{"compound": "a-Si3N4 with 4.3 NH2/nm² and 4.3 NH/nm²", "system": "reaction N-H* + Ru(EtCp)2 → N-Ru(EtCp)* + EtCpH (Ru(EtCp)2 = bis(ethylcyclopentadienyl)ruthenium) at a full inhibitor layer of butanoic acid (bound by nPrCOOH + NH2* → C4H7O2* + NH3; 4.3 per nm²), 1.16 nm² surface unit cell, gas-phase pressure of 10 Pa", "method": "transition-state theory on r²SCAN+rVV10", "remark": "not checked against measurements; from a constrained structure, not a true saddle; its edge-sharing tetrahedra may be unusually reactive; one patch of a glass that a learned potential made; the final products' energy is unknown; the slab has a lower form; with estimated vibrations", "log10 of net reaction events per site per second at 150 °C, disregarding competing reactions": -65.5, "log10 of net reaction events per site per second at 250 °C, disregarding competing reactions": -53.2, "log10 of net reaction events per site per second at 350 °C, disregarding competing reactions": -44.9}
{"compound": "OH-terminated amorphous SiO2 (4.1 OH nm⁻²)", "system": "reaction O-[C3H9Si]* + MoOF4 → O-MoOF3* + [C3H9Si]F at a full inhibitor layer of (dimethylamino)trimethylsilane (bound by SiMe3(NMe2) + H* → SiC3H9* + C2H7N; 2.8 per nm²), less one molecule per cell,, 1.45 nm² surface unit cell, gas-phase pressure of 10 Pa", "method": "transition-state theory on r²SCAN+rVV10", "remark": "not checked against measurements; one patch of a glass that a learned potential made; the slab has a lower form; with estimated vibrations", "log10 of net reaction events per site per second at 250 °C, disregarding competing reactions": -7.3, "log10 of net reaction events per site per second at 400 °C, disregarding competing reactions": -5.7, "log10 of net reaction events per site per second at 550 °C, disregarding competing reactions": -4.6}